Simulation summary

At the HSE06 level, the (010) KTlCdSnTe4 surface [I222, orthorhombic] (d_slab = 16.8 Å) shows an EA of 4.05 eV. At the LDA level, the (100) Pb2CdS3 surface [Imm2, orthorhombic] (d_slab = 10.6 Å) shows an EA of 4.42 eV. According to r²SCAN, the (100) HgSe surface [Pmn2_1, orthorhombic] (d_slab = 15.8 Å) has an EA of 4.80 eV. At the N12 level, the (11-20) surface of RbCdInCl6 [P312] (13.3 Å film) shows an EA of 3.98 eV. At the r²SCAN level, the (100) HfPTe surface [Immm, orthorhombic] (d_slab = 10.8 Å) shows an EA of 4.54 eV. According to PBEsol, the (010) surface of CsRb4F5 [C2/m] (4.0 Å film) has an EA of 0.86 eV. At the LDA level, the (110) ordered In0.5Ga0.5Sb surface [Pmn2_1, orthorhombic] (d_slab = 8.7 Å) shows an EA of 4.33 eV. At the PBEsol level, the (010) Ca3SiO4Br2 surface [P-1, triclinic] (d_slab = 14.6 Å) shows an EA of 1.93 eV.